[rev-vdW-DF2//PBE0-D3(BJ)] gas-phase reaction Hf2I8 → 2 HfI4 (remark: not checked against measurements): ΔH_diss(298 K) = 9.9 kJ mol⁻¹
[rev-vdW-DF2//PBE0-D3(BJ)] gas-phase reaction Ta2F10 → 2 TaF5 (remark: not checked against measurements): ΔH_diss(298 K) = 79.8 kJ mol⁻¹
[CCSD(T)//PBE0-D3(BJ)] gas-phase reaction [AlH2(NEtMe)]2 → 2 AlH2(NEtMe) (remark: not checked against measurements): enthalpy of dissociation at 298 K = 231.1 kJ mol⁻¹
[PBE0-D3(BJ)] gas-phase reaction [SnI4]2 → 2 SnI4 (remark: the dimer is a loose pair): enthalpy of dissociation at 298 K = 24.0 kJ mol⁻¹, reaction entropy ΔSr (298 K, 1 bar) = 152 J/(mol K)
[PBE0-D3(BJ)] gas-phase reaction [GaMe2(vinyl)]2 → 2 GaMe2(vinyl) (remark: not checked against measurements): enthalpy of dissociation at 298 K = 69.2 kJ mol⁻¹, reaction entropy ΔSr (298 K, 1 bar) = 216 J/(mol K)
[PBE0-D3(BJ)] gas-phase reaction [ZnHEt]2 → 2 ZnHEt (remark: not checked against measurements): enthalpy of dissociation at 298 K = 46.2 kJ mol⁻¹, reaction entropy ΔSr (298 K, 1 bar) = 156 J/(mol K)
[PBE0-D3(BJ)] gas-phase reaction [ZnBr2]2 → 2 ZnBr2 (remark: not checked against measurements): enthalpy of dissociation at 298 K = 86.5 kJ mol⁻¹, reaction entropy ΔSr (298 K, 1 bar) = 135 J/(mol K)
[r²SCAN-D4//PBE0-D3(BJ)] gas-phase reaction [VEt4]2 → 2 VEt4 (remark: not checked against measurements; a ground state's spin is unsure; a species has a lower, rearranged form; the dimer is a loose pair): enthalpy of dissociation at 298 K = 10.2 kJ mol⁻¹
[CCSD(T)//PBE0-D3(BJ)] gas-phase reaction [InCl3]2 → 2 InCl3: enthalpy of dissociation at 298 K = 124.8 kJ mol⁻¹
[ωB97M-V//PBE0-D3(BJ)] gas-phase reaction [Zn(acac)2]2 → 2 Zn(acac)2, acac: acetylacetonato (remark: not checked against measurements; the dimer is a loose pair): enthalpy of dissociation at 298 K = 60.1 kJ mol⁻¹, Gibbs free energy change of the reaction at 298 K and 1 bar = 0.0 kJ mol⁻¹, Gibbs free energy change of the reaction at 500 K and 1 bar = -43 kJ mol⁻¹, Gibbs free energy change of the reaction at 700 K and 1 bar = -86 kJ mol⁻¹
[ωB97M(2)//PBE0-D3(BJ)] gas-phase reaction [Zn(OMe)2]2 → 2 Zn(OMe)2 (remark: not checked against measurements): enthalpy of dissociation at 298 K = 169.4 kJ mol⁻¹
[ωB97M(2)//PBE0-D3(BJ)] gas-phase reaction [GaMeCl2]2 → 2 GaMeCl2: enthalpy of dissociation at 298 K = 101.8 kJ mol⁻¹